Calculated properties

crystal, space group, case, method, incompressibility [GPa], lab value
Na2PdP (sodium palladium phosphide), "P6_3/mmc, No. 194", -, r2SCAN, 35, -
U-Cu-Sn compound UCuSn, "P6_3/mmc, No. 194", -, r2SCAN, 77, -
chalcopyrite TlAgS2, -, -, r2SCAN+rVV10, 57, -
Rb2Zn3S4 (rubidium zinc sulfide), "Ibam, No. 72", -, r2SCAN+rVV10, 36, -
TiCr2H6 (titanium chromium hydride), "Immm, No. 71", nonmagnetic calculation, r2SCAN, 183, -
Ca3U2Cl12 (calcium uranium chloride), "P-3, No. 147", -, r2SCAN+rVV10, 45, -
Tl4Ge2Te5, "P-1, No. 2", -, r2SCAN+rVV10, 22, -
ThCr2Si2-type LaNi2As2, -, -, r2SCAN, 92, -
ScTi4S5 (scandium titanium sulfide), "P-6m2, No. 187", -, r2SCAN, 137, -
La-Co-Al compound LaCo2Al3, "P6/mmm, No. 191", -, r2SCAN, 98, -
clinopyroxene ZnSiO3, C2/c, -, r2SCAN, 87, bulk modulus = 75 GPa (clinopyroxene HT-C2/c)
ordered CuI0.5Br0.5, "I-42d, No. 122", -, r2SCAN+rVV10, 50, -
Zr6NiSb2 (zirconium nickel antimonide), "P-62m, No. 189", -, r2SCAN, 121, -
Ti3Al5Ge2 (titanium aluminum germanide), "I4/mmm, No. 139", -, r2SCAN, 115, -
Ba2AuInO4 (barium gold indium oxide), "P4/mmm, No. 123", -, r2SCAN, 94, -
Na-Pt-Hg-Bi compound Na2PtHgBi2, "I-42d, No. 122", nonmagnetic calculation, r2SCAN, 44, -